Calculated properties

With optB88-vdW//rev-vdW-DF2, we obtain for the CH2C(O)CHC(CH)O adsorbate on Ru(0001) (remark: the same calculation in rev-vdW-DF2 missed its lab check) a formation energy (against CH4(g), H2O(g) and H2(g)) of 4.74 eV. Calculations on Re on the Ge site in GeSi3 (P-4m2) (ordered phase of the alloy) with DD-RSH-CAM yield a distance from the Re atom to its nearest neighbour, Si (charge 0) of 2.36 Å and a displacement of the Re atom from the lattice site (charge 0) of 0.01 Å. With PBEsol, we obtain for the band of the twist of SiH2 bonded to C and Si (mixed with the rock of CH3 bonded to Si; one mode per cell) at the reacting site after the step SiH3CH3(g) → SiH2CH3* + H* (at an adatom and the nearest rest atom (bare Si and bare Si)) on clean Si(111)-2×2 with adatoms (1.5 nm² cell) (remark: not checked against measurements; the product may have lower forms) an infrared intensity (per cell, field normal to the surface) of 0.0 km/mol. Calculations on the reaction CH3OH* → CH3O* + H* on Rh(111) precovered with 3.0 CH2CHCH2 per nm² (1.01 nm² cell) with harmonic transition-state theory on RPBE//rev-vdW-DF2 yield a log10 of the backward rate constant in s⁻¹ (300 °C, per site at unit coverages) of 7.8. With LAK ΔSCF on r²SCAN geometries, we obtain for a Zn atom (neighbours O at 1.95 and 2.02 Å; H at 1.75 Å; nearest metal In at 2.54 Å; 1.55 Å from the defect) at an O vacancy holding one H (charge -1; as H on metal; the missing O was bonded to 2 In, 1 Ga and 1 Zn; nearest metals Zn at 1.6 Å, In at 2.0 Å, In at 2.7 Å, Ga at 3.3 Å and Zn at 3.4 Å) in low-density amorphous structure of InGaZnO4 at 5.53 grams per cubic centimetre (remark: not checked against measurements; a learned potential made the glass; metals trap two of the electrons, and in HSE06 such forms are almost never as stable as charge +1; includes a lasting rearrangement of the glass; without the cell's charged background, about 0.2 eV higher per unit of positive charge) a core-level Zn 2p binding-energy shift (relative to its element's mean in the defect-free film) of 0.15 eV. With LDA, we obtain for wurtzite GaN with Zn on 2.08% of the cation sites and O on 2.08% of the anion sites (stress-free, one quasi-random Ga47ZnN47O cell, uniform polarization reversal through the layered hexagonal structure) (remark: not checked against measurements) a switching barrier of 473.8 meV per formula unit and an energy of the reversed state relative to the start, with the dopants left in place of 0.0 meV per formula unit. With r²SCAN+rVV10, we obtain for a 4-atom aluminum cluster on the bare (0001) face of β-Si3N4 (minimum-energy surface-parallel geometry) (remark: the surface is metastable, as it has a lower form) a shortest Al-Al distance within the cluster of 2.74 Å, a shortest distance to a surface N atom of 1.85 Å, a net Bader charge on the cluster of 5.12 e, a net Hirshfeld spin moment on the cluster of 1.0 μB and an adhesion energy against the free cluster frozen in this shape (positive if bound) of 13.19 eV. With CCSD(T)//PBE0-D3(BJ), we obtain for the gas-phase reaction Si(nPr)4 → SiH(nPr)3 + propene (remark: not checked against measurements) a reaction enthalpy at 298 K of 115.7 kJ/mol.